formula & case & method & remark & ¹⁷O NMR quadrupolar coupling parameter C_Q [MHz] & EFG tensor asymmetry \\
\hline
amorphous InGaZnO4 & O atom (bonded to 2 In, 1 Ga and 1 Zn; 3.87 Å from the defect) at interstitial H (charge +1; as a hydroxyl; nearest metals Zn at 2.5 Å, In at 2.6 Å, Ga at 3.0 Å, In at 3.0 Å and In at 3.2 Å) & r2SCAN & such values missed their lab check; a learned potential made the glass; includes a lasting rearrangement of the glass & -3.06 & 0.56 \\